DFT results

lone tin adatom on monolayer WSe2 by r2SCAN+rVV10 => d_min(adatom–Se) at the lowest-energy adsorption site 2.69 Å, vertical distance above the outermost atom of the clean surface, at the minimum-energy site 2.65 Å, Bader charge in the most favourable adsorption site 0.18 e, unsigned Hirshfeld spin moment of the adatom in its ground-state adsorption site 1.46 Bohr magnetons
a single H adatom on monolayer MoSe2 by r2SCAN+rVV10 => shortest distance to an Se atom at the transition state of the lowest-barrier hop 1.76 Å, height h at the TS of the most favorable hop, above the top atom of the clean surface -0.32 Å, Bader charge at the saddle point for the most favorable hop -0.05 e, adatom spin moment magnitude (Hirshfeld) at the lowest-barrier hopping saddle point 0.02 Bohr magnetons